First-principles data

[ωB97M(2) with measured sublimation enthalpies] reaction Ru(CH3)Cp(CO)2(g) + 8 CH3CH(CH3)OH(g) → Ru(s) + 8 CH3C(CH2)OH(g) + 2 CO(g) + 6 CH4(g) (remark: the same calculation in ωB97M-V missed its lab check): change in enthalpy on reaction, ΔH, at 298 K = 4.39 eV
[ωB97M(2) with measured sublimation enthalpies] reaction Mo((CH3)3CN)2Cl2(g) + CH3CH(CH3)OH(g) → Mo(s) + 2 CH3C(CH2)CH3(g) + CH3C(CH3)O(g) + H2(g) + N2(g) + 2 HCl(g) (remark: the same calculation in ωB97M-V missed its lab check): change in enthalpy on reaction, ΔH, at 298 K = 2.39 eV
[CCSD(T) with measured sublimation enthalpies] process RhH(PF3)4(gas) + 1/3 CH3CH2I(gas) → Rh(solid) + 4 PF3(gas) + 1/6 I2(gas) + 2/3 CH4(gas): change in enthalpy on reaction, ΔH, at 298 K = 1.53 eV